1. amorphous InGaZnO4 cooled from the melt at 270 K/ps, O atom (bonded to 1 Ga and 2 Zn; 3.28 Å from the defect) at an O vacancy holding one H (charge -1; as H on metal; the missing O was bonded to 1 In and 3 Zn; nearest metals In at 1.6 Å, In at 1.8 Å, Zn at 2.0 Å, Zn at 3.6 Å and In at 3.9 Å): HSE06 on r2SCAN geometries (remark: such values missed their lab check; a learned potential made the glass; metals trap two of the electrons, and in HSE06 such forms are almost never as stable as charge +1; includes a lasting rearrangement of the glass) C_Q(¹⁷O) 4.49 MHz